Computed values

crystal  symmetry  theory  number of 3d electrons per nickel atom in filled states  Ni 3d-band center vs. EF (occupied states) [eV]  number of 5s electrons per antimony atom in filled states  Sb 5s-band center vs. EF (occupied states) [eV]  number of 5p electrons per antimony atom in filled states  Sb 5p-band center vs. EF (occupied states) [eV]
CaNi5Sb3  Cmcm  r2SCAN  9.0  -1.94  1.6  -10.51  3.9  -4.17